Calculated properties

Task: estimate the DFT (LDA) result for MgScSe2I in I-4m2 (under 6 GPa) (remark: without LO-TO splitting).
Answer: ω_max(Γ) 358 1/cm